HCO adsorbed on Mo(110) precovered with 2.7 CH2CHCH2 per nm², 1.12 nm² cell
functional: r2SCAN+rVV10//rev-vdW-DF2
remark: the same calculation in rev-vdW-DF2 missed its lab check on clean surfaces
E_f [CH4(g)/H2O(g)/H2(g) reference]: 0.25 eV
ΔE_ads relative to the clean surface (positive = weaker adsorption): 0.00 eV